Calculated properties

crystal & space group & functional & result \\
\hline
monoclinic Pd$_2$(OH)F$_3$ & P2$_1$ & r2SCAN & volume 11.9 Å³ per atom \\
HfSiS & P4/nmm & PBE & density 7.88 g/cm³; cohesive energy 5.82 eV/atom; states at Fermi level 0.14 per eV per atom \\
orthorhombic RbCaBi & Pnma & HSE06 & computed band gap 1.40 eV \\
monoclinic AgAu$_3$O$_4$ & C2/m & HSE06 & computed band gap 1.28 eV \\